Calculations on the gas-phase reaction Rh(iPr-amd)(chd) + NH3 → Rh(NH2)(chd) + HiPr-amd (chd: 1,3-cyclohexadiene, iPr-amd: N,N'-diisopropylacetamidinato) with PBE0-D3(BJ) yield a magnitude of the imaginary vibrational frequency at the first-order saddle point of 1177 cm⁻¹, a r‡(N···H), breaking of 1.297 Å, a r‡(Rh···N), breaking of 3.070 Å, an interatomic distance between nitrogen and hydrogen in the transition state, for the bond that forms of 1.276 Å and an interatomic distance between rhodium and nitrogen in the transition state, for the bond that forms of 2.065 Å. With PBE0-D3(BJ), we obtain for the gas-phase reaction Nb(NEt2)5 → NbH(NEt2)4 + EtN=CHMe a magnitude of the imaginary vibrational frequency at the first-order saddle point of 394 cm⁻¹, a r‡(C···H), breaking of 1.775 Å, a r‡(Nb···N), breaking of 2.422 Å and an interatomic distance between niobium and hydrogen in the transition state, for the bond that forms of 1.865 Å. With ωB97M-V, we obtain for the gas-phase reaction NbH5 + NH3 → NbH4(NH2) + H2 a magnitude of the imaginary vibrational frequency at the first-order saddle point of 1369 cm⁻¹, a r‡(N···H), breaking of 1.316 Å, a r‡(Nb···H), breaking of 1.834 Å, a d(H-H) of the forming bond in the transition state of 1.072 Å and an interatomic distance between niobium and nitrogen in the transition state, for the bond that forms of 2.130 Å. Calculations on the gas-phase reaction Ti(NHMe)4 → TiH(NHMe)3 + HN=CH2 with ωB97M-V yield a magnitude of the imaginary vibrational frequency at the first-order saddle point of 180 cm⁻¹, a r‡(C···H), breaking of 1.943 Å, a r‡(Ti···N), breaking of 2.354 Å and an interatomic distance between titanium and hydrogen in the transition state, for the bond that forms of 1.774 Å. Calculations on the gas-phase reaction Si(NEt2)4 + HF → SiF(NEt2)3 + HNEt2 with PBE0-D3(BJ) yield a magnitude of the imaginary vibrational frequency at the first-order saddle point of 212 cm⁻¹, a r‡(F···H), breaking of 1.445 Å, a r‡(Si···N), breaking of 1.924 Å, an interatomic distance between nitrogen and hydrogen in the transition state, for the bond that forms of 1.065 Å and an interatomic distance between silicon and fluorine in the transition state, for the bond that forms of 2.218 Å. With PBE0-D3(BJ), we obtain for the gas-phase reaction SiH3(NEt2) + H2O → SiH2(NEt2)(OH) + H2 a magnitude of the imaginary vibrational frequency at the first-order saddle point of 1157 cm⁻¹, a r‡(O···H), breaking of 1.128 Å, a r‡(Si···H), breaking of 1.758 Å, a d(H-H) of the forming bond in the transition state of 1.134 Å and an interatomic distance between silicon and oxygen in the transition state, for the bond that forms of 1.888 Å. Calculations on the gas-phase reaction NiCl2 + NH3 → NiCl(NH2) + HCl with PBE0-D3(BJ) yield a magnitude of the imaginary vibrational frequency at the first-order saddle point of 79 cm⁻¹, a r‡(N···H), breaking of 1.850 Å, a r‡(Ni···Cl), breaking of 3.065 Å, an interatomic distance between chlorine and hydrogen in the transition state, for the bond that forms of 1.326 Å and an interatomic distance between nickel and nitrogen in the transition state, for the bond that forms of 1.802 Å. Calculations on the gas-phase reaction PdCp(allyl) + H2 → Pd(allyl)H + CpH with PBE0-D3(BJ) yield a magnitude of the imaginary vibrational frequency at the first-order saddle point of 1193 cm⁻¹, a breaking H-H bond length in the transition state of 1.129 Å, a r‡(Pd···C), breaking of 2.850 Å, an interatomic distance between carbon and hydrogen in the transition state, for the bond that forms of 1.414 Å and an interatomic distance between palladium and hydrogen in the transition state, for the bond that forms of 1.649 Å. With PBE0-D3(BJ), we obtain for the gas-phase reaction RuF6 + NH3 → RuF5(NH2) + HF a magnitude of the imaginary vibrational frequency at the first-order saddle point of 185 cm⁻¹, a r‡(N···H), breaking of 1.688 Å, a r‡(Ru···F), breaking of 2.734 Å, an interatomic distance between fluorine and hydrogen in the transition state, for the bond that forms of 0.943 Å and an interatomic distance between ruthenium and nitrogen in the transition state, for the bond that forms of 2.630 Å. With PBE0-D3(BJ), we obtain for the gas-phase reaction AlHMe2 + NH3 → AlMe2(NH2) + H2 a magnitude of the imaginary vibrational frequency at the first-order saddle point of 1244 cm⁻¹, a r‡(N···H), breaking of 1.390 Å, a r‡(Al···H), breaking of 1.829 Å, a d(H-H) of the forming bond in the transition state of 1.012 Å and an interatomic distance between aluminum and nitrogen in the transition state, for the bond that forms of 1.910 Å. Calculations on the gas-phase reaction InCp + HF → InF + CpH with PBE0-D3(BJ) yield a magnitude of the imaginary vibrational frequency at the first-order saddle point of 848 cm⁻¹, a r‡(F···H), breaking of 1.176 Å, a r‡(In···C), breaking of 3.414 Å, an interatomic distance between carbon and hydrogen in the transition state, for the bond that forms of 1.386 Å and an interatomic distance between indium and fluorine in the transition state, for the bond that forms of 2.217 Å. Calculations on the gas-phase reaction SiMe2(OMe)2 → SiHMe2(OMe) + HCHO with PBE0-D3(BJ) yield a magnitude of the imaginary vibrational frequency at the first-order saddle point of 411 cm⁻¹, a r‡(C···H), breaking of 1.437 Å, a r‡(Si···O), breaking of 2.228 Å and an interatomic distance between silicon and hydrogen in the transition state, for the bond that forms of 1.613 Å.